DFT results

PBE gives NaGaSe2 in #122 a mass density of 3.77 g/cm3 and an atomisation energy per atom of 3.10 eV atom⁻¹.
r2SCAN predicts that Pa2Ru2In in P4/mbm has a mass density of 12.56 g/cm3, a signed distance to the hull of all other phases (positive above) of 26 meV per atom, an atomisation energy per atom of 6.09 eV atom⁻¹ and a N(EF) of 0.85 per eV per atom.
r2SCAN predicts that Y2BeO4 in #62 has a mass density of 4.68 g/cm3, a signed distance to the hull of all other phases (positive above) of 84 meV per atom and an atomisation energy per atom of 6.88 eV atom⁻¹.
r2SCAN+rVV10 gives Cs2NaP in #194 a mass density of 3.56 g/cm3 and an atomisation energy per atom of 1.95 eV atom⁻¹.
r2SCAN+rVV10 predicts that beta-Na2S2 has a mass density of 2.12 g/cm3, a signed distance to the hull of all other phases (positive above) of -14 meV per atom and an atomisation energy per atom of 3.11 eV atom⁻¹. In the lab, it shows a density of 2.05 g/cm³ (β, Li2O2 type).
PBEsol predicts that KNbOF3 in P4mm has a mass density of 3.09 g/cm3.
PBE predicts that monoclinic Gd2O3 has a mass density of 8.18 g/cm3, a signed distance to the hull of all other phases (positive above) of 38 meV per atom and an atomisation energy per atom of 6.77 eV atom⁻¹. Measurements on it find a density of 8.298 g/cm³ (monoclinic).
r2SCAN+U predicts that KMnF3 in Cmcm has a mass density of 3.47 g/cm3 and a signed distance to the hull of all other phases (positive above) of 43 meV per atom. In the lab, KMnF3 (perovskite, Pm-3m) shows a density of 3.395 g/cm³ (pycnometry).
PBE predicts that YTaO3(TeO3) in #4 has a mass density of 6.70 g/cm3, a signed distance to the hull of all other phases (positive above) of 61 meV per atom and an atomisation energy per atom of 6.17 eV atom⁻¹.
r2SCAN gives Sr2OsO5 in #15 a mass density of 5.72 g/cm3, a signed distance to the hull of all other phases (positive above) of 53 meV per atom and an atomisation energy per atom of 5.46 eV atom⁻¹.
r2SCAN+rVV10 gives RbCaCl3 in R-3c a mass density of 2.60 g/cm3, a signed distance to the hull of all other phases (positive above) of 8 meV per atom and an atomisation energy per atom of 4.03 eV atom⁻¹.
r2SCAN gives Na3SbO4 in #13 a mass density of 4.36 g/cm3, a signed distance to the hull of all other phases (positive above) of -101 meV per atom and an atomisation energy per atom of 3.97 eV atom⁻¹.
r2SCAN+U predicts that Ba2Co2O5 in C2 has a mass density of 5.55 g/cm3 and a signed distance to the hull of all other phases (positive above) of 10 meV per atom.
r2SCAN predicts that Li3Cu3O4 in #65 has a mass density of 4.76 g/cm3, a signed distance to the hull of all other phases (positive above) of 85 meV per atom and an atomisation energy per atom of 4.02 eV atom⁻¹.
r2SCAN+rVV10 predicts that KPd2In3 in R-3m has a mass density of 6.29 g/cm3, a signed distance to the hull of all other phases (positive above) of 82 meV per atom, an atomisation energy per atom of 3.34 eV atom⁻¹ and a N(EF) of 0.30 per eV per atom.
r2SCAN+rVV10 gives RbI2Cl in P213 a mass density of 3.96 g/cm3 and an atomisation energy per atom of 2.36 eV atom⁻¹.